Computed values

We ran r2SCAN + SOC on Cs3ScBi2 [Ibam] and found that its magnitude of the valence-band spin splitting is 0.00 meV, its k-linear spin-splitting coefficient of the valence band is 0.00 eV Å, its CB spin splitting is 0.00 meV and its spin-splitting coefficient α$_{CB}$ is 0.00 eV Å.

When RbKV$_{2}$O$_{6}$ [C2/c] is calculated with r2SCAN + SOC, the magnitude of the valence-band spin splitting is 0.00 meV, the k-linear spin-splitting coefficient of the valence band is 0.00 eV Å, the CB spin splitting is 0.00 meV and the spin-splitting coefficient α$_{CB}$ is 0.00 eV Å.

We ran r2SCAN + SOC on C$_{9}$H$_{14}$N$_{2}$O$_{2}$ [P-1] and found that its magnitude of the valence-band spin splitting is 0.00 meV, its k-linear spin-splitting coefficient of the valence band is 0.00 eV Å, its CB spin splitting is 0.00 meV and its spin-splitting coefficient α$_{CB}$ is 0.00 eV Å.

We ran r2SCAN + SOC on C$_{2}$S$_{2}$Cl$_{4}$ [P2$_{1}$/c] and found that its magnitude of the valence-band spin splitting is 0.00 meV, its k-linear spin-splitting coefficient of the valence band is 0.00 eV Å, its CB spin splitting is 0.00 meV and its spin-splitting coefficient α$_{CB}$ is 0.00 eV Å.

We ran r2SCAN + SOC on CsTlI4 [P21/c] and found that its magnitude of the valence-band spin splitting is 0.00 meV, its k-linear spin-splitting coefficient of the valence band is 0.00 eV Å, its CB spin splitting is 0.00 meV and its spin-splitting coefficient α$_{CB}$ is 0.00 eV Å.

We ran r2SCAN + SOC on C$_{8}$H$_{9}$BrO$_{2}$ [Pnma] and found that its magnitude of the valence-band spin splitting is 0.00 meV, its k-linear spin-splitting coefficient of the valence band is 0.00 eV Å, its CB spin splitting is 0.00 meV and its spin-splitting coefficient α$_{CB}$ is 0.00 eV Å.

When BaTi4O9 [Pmmn] is calculated with r2SCAN + SOC, the magnitude of the valence-band spin splitting is 0.00 meV, the k-linear spin-splitting coefficient of the valence band is 0.00 eV Å, the CB spin splitting is 0.00 meV and the spin-splitting coefficient α$_{CB}$ is 0.00 eV Å.

When LiTaAs2O6 [C2] is calculated with r2SCAN + SOC, the magnitude of the valence-band spin splitting is 19 meV, the CB spin splitting is 32 meV and the spin-splitting coefficient α$_{CB}$ is 0.12 eV Å.

When Cu2MgSnTe4 [I-4] is calculated with r2SCAN + SOC, the magnitude of the valence-band spin splitting is 0.00 meV, the k-linear spin-splitting coefficient of the valence band is 0.21 eV Å, the CB spin splitting is 11 meV and the spin-splitting coefficient α$_{CB}$ is 0.57 eV Å.

When Cs$_{2}$NaMg$_{2}$H$_{7}$ [I4/mmm] is calculated with r2SCAN + SOC, the magnitude of the valence-band spin splitting is 0.00 meV, the k-linear spin-splitting coefficient of the valence band is 0.00 eV Å, the CB spin splitting is 0.00 meV and the spin-splitting coefficient α$_{CB}$ is 0.00 eV Å.

When AgScSe$_{2}$ [Cm] is calculated with r2SCAN + SOC, the magnitude of the valence-band spin splitting is 0.00 meV, the k-linear spin-splitting coefficient of the valence band is 0.06 eV Å and the CB spin splitting is 0.00 meV.

We ran r2SCAN + SOC on Rb$_{2}$K$_{2}$BeP$_{2}$ [R-3m] and found that its magnitude of the valence-band spin splitting is 0.00 meV, its k-linear spin-splitting coefficient of the valence band is 0.00 eV Å, its CB spin splitting is 0.00 meV and its spin-splitting coefficient α$_{CB}$ is 0.00 eV Å.

When Ca$_{2}$MgSi$_{2}$O$_{7}$ [P-42$_{1}$m] is calculated with r2SCAN + SOC, the magnitude of the valence-band spin splitting is 0.00 meV and the CB spin splitting is 0.00 meV.

We ran r2SCAN + SOC on Sr$_{3}$In$_{2}$O$_{5}$Br$_{2}$ [I4/mmm] and found that its magnitude of the valence-band spin splitting is 0.00 meV, its k-linear spin-splitting coefficient of the valence band is 0.00 eV Å, its CB spin splitting is 0.00 meV and its spin-splitting coefficient α$_{CB}$ is 0.00 eV Å.

We ran r2SCAN + SOC on Sr3PtGa10O20 [C2/m] and found that its magnitude of the valence-band spin splitting is 0.00 meV, its k-linear spin-splitting coefficient of the valence band is 0.00 eV Å, its CB spin splitting is 0.00 meV and its spin-splitting coefficient α$_{CB}$ is 0.00 eV Å.

We ran r2SCAN + SOC on AgC$_{4}$NH$_{3}$I [P-1] and found that its magnitude of the valence-band spin splitting is 0.00 meV, its k-linear spin-splitting coefficient of the valence band is 0.00 eV Å, its CB spin splitting is 0.00 meV and its spin-splitting coefficient α$_{CB}$ is 0.00 eV Å.